Computed values

We ran DFT-r2SCAN on amorphous Fe78B13Mo9 (remark: a learned potential made the glass) and found that its density is 7.760 g/cm³, its mean coordination is 12.3, its mean bond length is 2.539 Å and its formation energy is 0.127 eV/atom.
We ran r2SCAN with HSE06's shift on a-GeSbTeSe (atomic ratio Ge:Sb:Te:Se = 17:50:24:9) (remark: a learned potential made the glass) and found that its refractive index at 1550 nm is 5.396.